First-principles data

According to RPBE on r²SCAN+rVV10 geometries, free-standing monolayer 1H-MoS₂ with a 21.8°, S-S-bonded 5-7 tilt boundary and one adsorbed Zn atom (remark: the same calculation in r2SCAN+rVV10 missed its lab check; the saddle is unconfirmed) has an energy relative to the free atom (at the transition state for passing through) of 0.90 eV and an energy relative to an adatom on the pristine sheet (at the transition state for passing through) of 0.74 eV. According to PBEsol on r²SCAN geometries, Li in solid solution in HfN (Fm3̄m) (rich limits set by the pure elements or spontaneous vacancies, ignoring other compounds) (remark: the same calculation in r2SCAN missed its lab check) has an equilibrium activation energy of diffusion by Hf vacancies, from its most stable site (Hf-rich) of 5.65 eV and an equilibrium activation energy of diffusion by Hf vacancies, from its most stable site (N-rich) of 3.76 eV. According to B3LYP-D4/C-PCM, the aqueous cleavage of the Si-O bond of SiF2-O in the ring SiF2O(SiH2O) (a cluster model of strained SiO2) by acid hydrolysis with H3O⁺ (3 further explicit waters, etchant at 1 mol/L, associative path) (remark: this method missed its lab check; rough, as its top isn't a saddle; probably too high, as the hydronium must stay beside the bond) has a Gibbs energy rise at 25 °C (between the two points that set ωB97M-V's barrier) of 30.5 kJ/mol. According to RPBE, one layer of pseudomorphic Cu on Rh(111) (remark: the added element's arrangement is assumed) has a work function of 4.5 eV. According to transition-state theory on r²SCAN+rVV10, one H2O molecule in a-SiCN:H with 21 at.% H (modeled as Si₄₆N₃₂C₂₆H₂₈) (at one cell's bottleneck, in a ring of 11 Si, 5 C and 6 N atoms, centred 1.71 Å from the nearest atom of the undisturbed glass, closest contact H to H 1.60 Å) (remark: not checked against measurements; the glass is a bond-switching model; may hold only below about 10^1 Pa; for the intact gas, which may also react with the glass; uncertain by an order of magnitude or more; a real film may be far more permeable) has a log10 of the permeability in mol/(m s Pa) (that cell's, dilute gas, 25 °C) of -16.0. At the scalar-relativistic r²SCAN level, a single gas-phase pair of neutral I and Ba atoms (lowest electronic state found, spin-unrestricted) shows an expectation value of S² (1.4 Å apart) of 3.76, an expectation value of S² (1.5 Å apart) of 3.76, an expectation value of S² (1.6 Å apart) of 3.76, an expectation value of S² (1.8 Å apart) of 0.75, an expectation value of S² (2 Å apart) of 0.75 and an expectation value of S² (2.2 Å apart) of 0.75. According to r²SCAN, a Ge vacancy in zinc-blende SiGe (F4̄3m) (an ordered alloy, in its lowest form at each charge) (remark: the same atoms are lower as another defect; the spin is unsure; not checked against measurements) has a lowest principal value of the elastic dipole (positive if it expands the crystal) (charge 0) of -18.0 eV, a middle principal value of the elastic dipole (positive if it expands the crystal) (charge 0) of -18.0 eV and a highest principal value of the elastic dipole (positive if it expands the crystal) (charge 0) of 0.1 eV. According to r²SCAN ΔSCF on r²SCAN+rVV10 geometries, an O atom (in C4H13HfN2O; bonded to H and Hf) of the adsorbed product of the step O-Hf(NMe2)3* + H2O → O-Hf(NMe2)2(OH)* + HNMe2 (earlier: Hf(NMe2)4 binds at O-H and loses NMe2 as HNMe2) on hydroxylated monoclinic HfO₂(1̄11) surface (2.3 terminal OH/nm², 2.3 bridging OH/nm²) (coverage 0.76 per nm²) (remark: not checked against measurements; the product may have lower forms) has a core-level O 1s binding-energy shift (relative to O bonded to 2 H in gaseous H2O) of -3.19 eV, an initial-state part of the O 1s shift (relative to O bonded to 2 H in gaseous H2O) of -0.23 eV and a final-state (screening) part of the O 1s shift (relative to O bonded to 2 H in gaseous H2O) of -2.96 eV.